rhombohedral Mg2AsCl (R3m) (-3% biaxial strain in the (0001) plane) was studied in LAK, where its strain-induced change in total energy equals 15.72 meV atom⁻¹ and its mean in-plane stress σ∥ (positive = tensile) equals -3.184 GPa.
Pd3Ni5 (P2/m) (+0.75% shear strain between [100] and [010]) was studied in MACE-MPA-0 (machine-learned potential), where its strain-induced change in total energy equals 0.208 meV atom⁻¹ and its shear stress τ equals 0.701 GPa.
LaPd2Ge2 (I4/mmm) (-3% uniaxial strain along [001]) was studied in SevenNet-l3i5 (machine-learned potential), where its strain-induced change in total energy equals 2.929 meV atom⁻¹ and its tension-positive uniaxial stress equals -1.552 GPa.
Within GFN1-xTB (tight binding), wurtzite indium nitride (P63mc) (-0.75% biaxial strain in the (10-10) plane) is found to have a strain-induced change in total energy of 0.778 meV atom⁻¹ and a mean in-plane stress σ∥ (positive = tensile) of -0.975 GPa.
rhombohedral InGaZnO4 (IGZO) (R3m) (+1.6% biaxial strain in the (0001) plane, other dimensions held) was studied in PBE, where its strain-induced change in total energy equals 6.547 meV atom⁻¹ and its mean in-plane stress σ∥ (positive = tensile) equals 5.196 GPa.
Within LDA, hexagonal graphite (carbon) (+3% biaxial strain in the (0001) plane, other dimensions held) is found to have a strain-induced change in total energy of 56.16 meV atom⁻¹ and a mean in-plane stress σ∥ (positive = tensile) of 34.18 GPa.
Within r2SCAN, Ge7Si5 (P3m1) (-3% biaxial strain in the (10-10) plane) is found to have a strain-induced change in total energy of 26.23 meV atom⁻¹ and a mean in-plane stress σ∥ (positive = tensile) of -6.443 GPa.
Within rev-vdW-DF2, trigonal Ge2As2Te5 (P-3m1) (-2% biaxial strain in the (0001) plane) is found to have a strain-induced change in total energy of 6.242 meV atom⁻¹ and a mean in-plane stress σ∥ (positive = tensile) of -1.866 GPa.
Within SevenNet-0 (machine-learned potential), tetragonal Mo4MnFeB4 (P4/m) (+3% biaxial strain in the (001) plane) is found to have a strain-induced change in total energy of 17.60 meV atom⁻¹ and a mean in-plane stress σ∥ (positive = tensile) of 9.395 GPa.
rutile tin dioxide (-2% biaxial strain in the (110) plane) was studied in PBEsol, where its strain-induced change in total energy equals 17.04 meV atom⁻¹ and its mean in-plane stress σ∥ (positive = tensile) equals -11.50 GPa.
Within PBE, cubic CeNi4Cd (F-43m) (+0.75% uniaxial strain along [001]) is found to have a strain-induced change in total energy of 0.256 meV atom⁻¹ and a tension-positive uniaxial stress of 0.771 GPa.
Within PBE, tetragonal ordered Ba0.5Sr0.5TiO3 (I4mm) (-2.4% biaxial strain in the (001) plane) is found to have a strain-induced change in total energy of 12.16 meV atom⁻¹ and a mean in-plane stress σ∥ (positive = tensile) of -5.889 GPa.
Within PET-OMAD-S (machine-learned potential), monoclinic ordered W0.4Mo0.6 (C2/m) (+2% uniaxial strain along [001], other dimensions held) is found to have a strain-induced change in total energy of 7.448 meV atom⁻¹ and a tension-positive uniaxial stress of 7.430 GPa.
Within PBE, monoclinic ordered GeZr0.5Ti0.5O4 (P2) (-1.5% biaxial strain in the (001) plane) is found to have a strain-induced change in total energy of 3.937 meV atom⁻¹ and a mean in-plane stress σ∥ (positive = tensile) of -3.326 GPa.
Within PET-MAD-S 1.6 (machine-learned potential), monoclinic LiLa2TaO6 (P21/c) (-1% biaxial strain in the (001) plane) is found to have a strain-induced change in total energy of 1.218 meV atom⁻¹ and a mean in-plane stress σ∥ (positive = tensile) of -1.600 GPa.
trigonal YGaN2 (P3m1) (-1.2% biaxial strain in the (0001) plane) was studied in PET-OMat-S (machine-learned potential), where its strain-induced change in total energy equals 2.264 meV atom⁻¹ and its mean in-plane stress σ∥ (positive = tensile) equals -2.051 GPa.
Within Stillinger-Weber (force field), trigonal ordered ZnS0.625Se0.375 (P3m1) (+2% biaxial strain in the (0001) plane, other dimensions held) is found to have a strain-induced change in total energy of 9.584 meV atom⁻¹ and a mean in-plane stress σ∥ (positive = tensile) of 3.534 GPa.
trigonal ordered Zn0.5Cd0.5Se0.5Te0.5 (P3m1) (+1% biaxial strain in the (11-20) plane) was studied in PET-OMAD-S (machine-learned potential), where its strain-induced change in total energy equals 1.403 meV atom⁻¹ and its mean in-plane stress σ∥ (positive = tensile) equals 0.807 GPa.
Within GFN1-xTB (tight binding), orthorhombic Si3GeSn2 (Imm2) (+0.8% uniaxial strain along [001]) is found to have a strain-induced change in total energy of 0.410 meV atom⁻¹ and a tension-positive uniaxial stress of 0.404 GPa.
hcp ruthenium (P63/mmc) (-2.4% biaxial strain in the (10-10) plane) was studied in EAM (force field), where its strain-induced change in total energy equals 42.27 meV atom⁻¹ and its mean in-plane stress σ∥ (positive = tensile) equals -22.38 GPa.
Within r2SCAN, SiC (Pmm2) (+2.4% biaxial strain in the (010) plane) (remark: doubtful) is found to have a strain-induced change in total energy of 13.16 meV atom⁻¹.
W2Mo (P-3m1) (+0.75% biaxial strain in the (0001) plane) was studied in EAM (force field), where its strain-induced change in total energy equals 2.882 meV atom⁻¹ and its mean in-plane stress σ∥ (positive = tensile) equals 3.852 GPa.
α-SnO (P4/nmm) (+3% biaxial strain in the (001) plane) was studied in r2SCAN+rVV10 (remark: doubtful: it includes the strain energy of another functional's geometry), where its strain-induced change in total energy equals 34.18 meV atom⁻¹.
Within MACE-MPA-0 (machine-learned potential), rhombohedral ordered In1.5Al0.5O3 (R3) (+1% biaxial strain in the (11-20) plane) is found to have a strain-induced change in total energy of 1.946 meV atom⁻¹ and a mean in-plane stress σ∥ (positive = tensile) of 2.569 GPa.
Within r2SCAN+rVV10, a sheet of Hf3SnSe2S6 (+0.75% biaxial strain in its plane) is found to have a strain-induced change in total energy of 1.238 meV atom⁻¹ and a mean normal membrane stress (tension positive) of 0.681 N/m.
WCrS2Se2 (P3m1) (+3.38% shear strain between [11-20] and [0001]) was studied in rev-vdW-DF2, where its strain-induced change in total energy equals 1.040 meV atom⁻¹ and its shear stress τ equals 0.508 GPa.
rhombohedral ordered Sc0.4In0.4Al0.2N (R3m) (+2.4% biaxial strain in the (0001) plane, other dimensions held) was studied in PET-OMat-S (machine-learned potential), where its strain-induced change in total energy equals 18.68 meV atom⁻¹ and its mean in-plane stress σ∥ (positive = tensile) equals 10.25 GPa.
stannite copper cadmium tin selenide (-0.8% biaxial strain in the (001) plane) was studied in PBEsol, where its strain-induced change in total energy equals 0.600 meV atom⁻¹ and its mean in-plane stress σ∥ (positive = tensile) equals -0.507 GPa.
monoclinic Mo7CrN8 (Cm) (-0.5% biaxial strain in the (001) plane) was studied in PET-OMat-S (machine-learned potential), where its strain-induced change in total energy equals 0.692 meV atom⁻¹ and its mean in-plane stress σ∥ (positive = tensile) equals -2.294 GPa.
tetragonal LaCo2As2 (I4/mmm) (+3% biaxial strain in the (001) plane, other dimensions held) was studied in SevenNet-0 (machine-learned potential), where its strain-induced change in total energy equals 23.09 meV atom⁻¹ and its mean in-plane stress σ∥ (positive = tensile) equals 6.610 GPa.
Within PET-OMat-S (machine-learned potential), monoclinic NbWMo2 (P2/m) (-1% biaxial strain in the (001) plane) is found to have a strain-induced change in total energy of 3.539 meV atom⁻¹ and a mean in-plane stress σ∥ (positive = tensile) of -3.513 GPa.
monoclinic ordered In0.5Ga0.25Al0.25N (Cm) (+0.8% biaxial strain in the (001) plane) was studied in GFN1-xTB (tight binding), where its strain-induced change in total energy equals 0.828 meV atom⁻¹ and its mean in-plane stress σ∥ (positive = tensile) equals 1.096 GPa.